Calculated properties

scalar-relativistic Hartree-Fock gives an isolated pair of neutral He and Zr atoms (lowest electronic state found, classical scattering by the repulsive part of the potential, by centre-of-mass energy) (remark: not checked against measurements) an elastic momentum-transfer cross section Q_m at 100 eV of 1.67 Å², an elastic momentum-transfer cross section Q_m at 300 eV of 0.819 Å², an elastic momentum-transfer cross section Q_m at 1000 eV of 0.315 Å² and an elastic momentum-transfer cross section Q_m at 3000 eV of 0.108 Å².
scalar-relativistic MP2 predicts that a free pair of neutral sulfur and cesium atoms (lowest electronic state obtained, classical binary collision, repulsive part of the potential only, energy in the centre-of-mass frame) (remark: not checked against measurements) has an elastic momentum-transfer cross section Q_m at 100 eV of 4.82 Å², an elastic momentum-transfer cross section Q_m at 300 eV of 2.84 Å² and an elastic momentum-transfer cross section Q_m at 1000 eV of 1.39 Å².
scalar-relativistic r2SCAN predicts that a free pair of neutral fluorine and bismuth atoms (lowest electronic state obtained, classical binary collision, repulsive part of the potential only, energy in the centre-of-mass frame) (remark: not checked against measurements) has an elastic momentum-transfer cross section Q_m at 100 eV of 3.56 Å², an elastic momentum-transfer cross section Q_m at 300 eV of 2.18 Å², an elastic momentum-transfer cross section Q_m at 1000 eV of 1.11 Å² and an elastic momentum-transfer cross section Q_m at 3000 eV of 0.542 Å².
scalar-relativistic r2SCAN predicts that an isolated pair of neutral Ca and Rb atoms (lowest electronic state found, classical scattering by the repulsive part of the potential, by centre-of-mass energy) (remark: not checked against measurements) has an elastic momentum-transfer cross section Q_m at 100 eV of 4.50 Å², an elastic momentum-transfer cross section Q_m at 300 eV of 2.57 Å², an elastic momentum-transfer cross section Q_m at 1000 eV of 1.24 Å² and an elastic momentum-transfer cross section Q_m at 3000 eV of 0.596 Å².